gaseous OsMe4⁻, doublet, anion of: tetramethylosmium | ωB97X-D3(BJ) | shortest Os-C distance (center to ligand) 2.020 Å | longest Os-C distance (center to ligand) 2.150 Å | smallest C-Os-C angle 95 degrees | largest C-Os-C angle 157 degrees